First-principles data

Formula  Space group  Functional  Remark  CBM effective mass [m_0]
rhombohedral Pb4ZnSe2Te3  R3m  r2SCAN meta-GGA  -  0.22
monoclinic ordered Na0.5Li0.5RbS  C2  PBEsol+D3(BJ)  -  0.29
tetragonal LaSi2TaO8  I-4  DFT (PBEsol)  doubtful  3.14
LiLa2CuO2S2  P-4m2  DFT (PBEsol)  doubtful  0.53
cubic Ba2ScAsO6  Fm-3m  LMBJ  -  0.56
monoclinic AlInGa4P4Sb2  C2  DFT-LDA  -  0.06
AgGaSTe  I212121  DFT (PBEsol)  -  0.08
tetragonal Mg6ZnO7  I4/mmm  r2SCAN meta-GGA  -  0.45
triclinic RbCdYBrCl5  P1  LAK  -  0.65
Sr2LaSbO6  C2/m  optB88-vdW  -  0.58
MgCd4Se3S2  C2  PBEsol+D3(BJ)  -  0.12
triclinic BaB2ZrS3O3  P1  HSE06 hybrid DFT  -  2.08
hexagonal ordered Mo0.75W0.25N2  P-6m2  r2SCAN+rVV10+SOC  -  0.59
InB4N5  I-4m2  SG4  doubtful  5.76
cubic NbIrPb  F-43m  HSE06 hybrid DFT  -  0.27
tetragonal MnZnS2  P-4m2  r2SCAN+rVV10  -  0.27
monoclinic CdPb3Se2STe  Cm  rev-vdW-DF2  -  0.22
trigonal Zr2PtS4Se2  P3m1  optB88-vdW  -  0.66
trigonal Al3N2P  P31m  r2SCAN meta-GGA  -  0.26
rhombohedral ZnAlSbS  R3m  r2SCAN meta-GGA  doubtful: the gap is so narrow that the bands may be inverted  0.16
tetragonal ordered Ga0.8Al0.2P0.8As0.2  I-4m2  r2SCAN meta-GGA  doubtful  0.36
rhombohedral Zn7S4Se3  R3m  r2SCAN meta-GGA  -  0.17
rhombohedral ordered Cd0.75Mg0.25S0.5Te0.5  R3m  r2SCAN meta-GGA  -  0.14
Sn2Ge2SeTe3  R3m  HSE06 hybrid DFT  -  0.23
tetragonal YScV2O8  I-4  DFT (PBEsol)  -  2.08
Ba2Mg3CdSb4  C222  r2SCAN meta-GGA  -  0.30
orthorhombic caesium nitrite  Imm2  GAM  doubtful  3.55
NaRhSSe  R3m  r2SCAN meta-GGA  -  0.33
BiRhI6  C2  rVV10  -  0.98
orthorhombic YCuSnS3  Ama2  BEEF-vdW  doubtful  1.01
AlInSSe2  Cc  DFT (PBEsol)  -  0.19
rhombohedral ScLiO2  R-3m  r2SCAN meta-GGA  -  0.60